Simulation summary

## HfWSi in Pnma, orthorhombic, bismuth incorporated on the silicon sublattice, 1 in 8
r2SCAN meta-GGA results
substitution energy: 3.90 eV

## palmierite-type Ba3V2O8, aluminum incorporated on the vanadium sublattice, 1 in 4
r2SCAN meta-GGA results
remark: doubtful: two programs disagree under PBEsol
substitution energy: 4.88 eV

## Y4AsP2 in P21/m, Ta substituting for Y (next to 4 P), 1 in 16
HSE06 hybrid DFT results
substitution energy: 3.33 eV

## Ta5Ti3C8 in C222, Mg substituting for Ti (site 2 of 2), 1 in 6
HSE06 hybrid DFT results
substitution energy: 3.09 eV

## BaCu4As2 in R-3m, rhombohedral, silicon incorporated on the arsenic sublattice, 1 in 8
HSE06 hybrid DFT results
substitution energy: 1.04 eV

## ScCuGa2 in P4/mmm, Ti substituting for Sc, 1 in 8
PET-OMat-S (machine-learned potential) results
substitution energy: 0.19 eV

## ZrNi8Zn3 in P3m1, trigonal, cadmium incorporated on the zinc sublattice (next to 12 Ni, 1 Zn and 3 Zr), 1 in 9
r2SCAN+SOC results
remark: doubtful: it includes the strain energy of another functional's geometry
substitution energy: 0.31 eV

## Sn3Ge5 in Fmm2, orthorhombic, antimony incorporated on the germanium sublattice (site 2 of 3), 1 in 20
HSE06 hybrid DFT results
substitution energy: 0.41 eV

## 2H-CuAlO2 in P63/mmc, As substituting for Al, 1 in 8
HSE06 hybrid DFT results
substitution energy: 7.73 eV

## CdGa4O7 in C2/c, monoclinic, mercury incorporated on the gallium sublattice (site 2 of 2), 1 in 8
GAM results
remark: doubtful: it includes the strain energy of another functional's geometry
substitution energy: 6.28 eV

## D011 NiAl3, mercury incorporated on the aluminum sublattice (3-fold site), 1 in 24
PET-MAD-S 1.6 (machine-learned potential) results
substitution energy: 1.12 eV

## Ba2PtZn2 in C2/m, monoclinic, nickel incorporated on the platinum sublattice, 1 in 6
r2SCAN meta-GGA results
substitution energy: 2.03 eV